DFT results

According to DFT (LDA), Ag4In3SbSn2 in P3m1, no. 156 has a density of states N(E) averaged over approximately EF ± 0.2 eV of 0.389 states/eV per atom. According to DFT-r2SCAN, CaO6Ru2Sr in P4/mmm, no. 123 has a density of states N(E) averaged over approximately EF ± 0.2 eV of 0.231 states/eV per atom, a spin polarization ratio near the Fermi energy of -65.79 % and a maximum spin magnetic moment on a single atom of 1.478 μ_B. According to rMS-RPBEl, AgBaGa2Pb in Imm2, no. 44 has a density of states N(E) averaged over approximately EF ± 0.2 eV of 0.424 states/eV per atom. At the DFT-PBEsol level, Re3Ru in Imm2, no. 44 (uniaxial strain ∥ [001]: -1.2%) shows a density of states N(E) averaged over approximately EF ± 0.2 eV of 0.715 states/eV per atom, a mean Fermi speed of 5.054 10⁵ m/s, an elastic strain energy of 3.526 meV per atom and a tension-positive uniaxial stress of -6.517 GPa. According to DFT (LDA), InPd3 in Pm-3m, no. 221 (ε_biax = +3.6% in the (110) plane) has a density of states N(E) averaged over approximately EF ± 0.2 eV of 0.758 states/eV per atom, a mean Fermi speed of 3.705 10⁵ m/s, an elastic strain energy of 30.98 meV per atom and a mean in-plane stress σ∥ (positive = tensile) of 8.887 GPa. According to DFT-PBEsol, Ir4Sc3V in R-3m, no. 166 has a density of states N(E) averaged over approximately EF ± 0.2 eV of 0.973 states/eV per atom, a spin polarization ratio near the Fermi energy of 46.42 % and a maximum spin magnetic moment on a single atom of 1.039 μ_B. At the WC level, AsO2 (arsenic dioxide) in I41/amd, no. 141 shows a density of states N(E) averaged over approximately EF ± 0.2 eV of 0.311 states/eV per atom. At the rVV10 level, PtSe6SnZr in P3m1, no. 156 (ε_biax = +2% in the (0001) plane) shows a density of states N(E) averaged over approximately EF ± 0.2 eV of 0.169 states/eV per atom, an elastic strain energy of 7.483 meV per atom and a mean in-plane stress σ∥ (positive = tensile) of 2.345 GPa. At the TASK level, HfMoSe6Zr in R3, no. 146 shows a density of states N(E) averaged over approximately EF ± 0.2 eV of 0.344 states/eV per atom, a spin polarization ratio near the Fermi energy of 95.85 % and a maximum spin magnetic moment on a single atom of 2.022 μ_B. According to PBEsol+SOC, CrPd3 in I4/mmm (-2.4% biaxial strain in the (001) plane) has a density of states N(E) averaged over approximately EF ± 0.2 eV of 1.251 states/eV per atom, a maximum spin magnetic moment on a single atom of 2.635 μ_B and a largest magnitude of the atomic orbital moment μL of 0.032 μ_B. At the DFT (LDA) level, Pd3SSe4Te in P3m1, no. 156 shows a density of states N(E) averaged over approximately EF ± 0.2 eV of 0.446 states/eV per atom. According to DFT-r2SCAN, Al2C2MoV3 in P3m1, no. 156 has a density of states N(E) averaged over approximately EF ± 0.2 eV of 0.543 states/eV per atom. At the r2SCAN+D3(BJ) level, Pd3Cu7 in C2/m shows a density of states N(E) averaged over approximately EF ± 0.2 eV of 0.297 states/eV per atom. According to WC, GeMo3Nb3Pb in R3, no. 146 has a density of states N(E) averaged over approximately EF ± 0.2 eV of 0.456 states/eV per atom. At the DFT-PBEsol level, PtZn8 in I4/mmm, no. 139 (ε_biax = -1% in the (001) plane) shows a density of states N(E) averaged over approximately EF ± 0.2 eV of 0.258 states/eV per atom and a mean in-plane stress σ∥ (positive = tensile) of -1.207 GPa. According to DFT-r2SCAN, NSc2Te in P4/mmm, no. 123 has a density of states N(E) averaged over approximately EF ± 0.2 eV of 0.354 states/eV per atom, a mean Fermi speed of 6.168 10⁵ m/s, a VRH shear modulus G of 63.61 GPa, a Young's modulus (Voigt–Reuss–Hill average) of 157.0 GPa, an elastic constant C11 of 191.5 GPa and an elastic constant C12 of 67.99 GPa.